Calculated properties

r2SCAN meta-GGA predicts that Ru_i in monoclinic hafnium oxide (space group P2_1/c, No. 14) (spin magnetic moments of 1 and 2 μB in charge states +3 and +2, respectively) (remark: a lower electronic state was found; the spin is unsure; the host also self-traps holes; such energies were too low in their lab check) has an E_abs for hole photoemission to the valence band from q = +3 (vertical) of 3.12 eV.